DFT results

crystal	case	functional	remark	electric quadrupole coupling constant C_Q of the O-17 nucleus [MHz]
InGaZnO4 in the amorphous state	O atom (bonded to 2 In and 1 Ga; 2.82 Å from the defect) at an O vacancy (charge +2; the missing O was bonded to 1 In, 1 Ga and 1 Zn; nearest metals In at 1.7 Å, Zn at 2.1 Å, Zn at 3.0 Å, Ga at 3.1 Å and Ga at 3.4 Å)	LAK on r²SCAN geometries	such values missed their lab check; a learned potential made the glass; includes a lasting rearrangement of the glass	2.55
a-In–Ga–Zn–O with cation ratio In:Ga:Zn = 1:3:2	O atom (bonded to 1 In and 2 Ga at 1.84 to 2.09 Å), defect-free, melt-quenched sample 4	r²SCAN with semicore states	such values missed their lab check; a learned potential made the glass	5.54
amorphous In-Ga-Zn oxide (In:Ga:Zn = 2:1:1)	O atom (bonded to 3 In; 3.86 Å from the defect) at interstitial H (charge -1; as a hydroxyl; nearest metals Zn at 2.4 Å, Zn at 2.5 Å, In at 2.6 Å, In at 2.8 Å and In at 3.0 Å)	HSE06 on r²SCAN geometries	such values missed their lab check; a learned potential made the glass; metals trap two of the electrons, and in HSE06 such forms are almost never as stable as charge +1	4.78
Ga2O3 in the amorphous state	O atom (bonded to 3 Ga at 1.87 to 1.95 Å) (the 2nd highest in coupling of 3 such), defect-free, melt-quenched sample 1	HSE06 on r²SCAN geometries	such values missed their lab check; a learned potential made the glass	6.41